Computed values

HSE gives the point defect Se(O) in tetragonal BaSr2GaO4F (space group #140) (1 in 16) a theoretical largest eigenvalue gap in the neighborhood of the Fermi level of 4.838 eV and a theoretical HOMO-LUMO gap of 4.838 eV. LDA predicts that Si substituting for Bi in Mg2BiPO6 (space group Cmcm) (1 in 4) has a total spin magnetic moment of the cell of 1 Bohr magnetons and a maximum site-projected spin moment of 0.254 Bohr magnetons.